DFT results

According to DFT-r2SCAN, PdPt5 (space group P4/mmm) has a states at Fermi level with spin-orbit coupling of 1.68 per eV per atom.
At the DFT-r2SCAN level, CaCuSn2 (space group Cmcm) shows a states at Fermi level with spin-orbit coupling of 0.27 per eV per atom.
According to DFT-r2SCAN, Mg2Pt3Si5 (space group Cmc21) has a states at Fermi level with spin-orbit coupling of 0.23 per eV per atom and a cohesive energy with spin-orbit coupling of 4.72 eV/atom.
According to DFT-r2SCAN, LaAcRh₄ (space group No. 216) has a states at Fermi level with spin-orbit coupling of 0.43 per eV per atom.
According to DFT-r2SCAN, Ta₅V₅Ge₆ (space group No. 38) has a states at Fermi level with spin-orbit coupling of 0.50 per eV per atom.
According to DFT-r2SCAN, TaSn₂ (space group No. 70) has a states at Fermi level with spin-orbit coupling of 0.51 per eV per atom.
At the DFT-r2SCAN level, Rh₅SnB₂ (space group No. 71) shows a states at Fermi level with spin-orbit coupling of 0.53 per eV per atom.
At the DFT-r2SCAN level, TaCo2Cu (space group I4/mmm) shows a states at Fermi level with spin-orbit coupling of 0.52 per eV per atom and a cohesive energy with spin-orbit coupling of 5.24 eV/atom.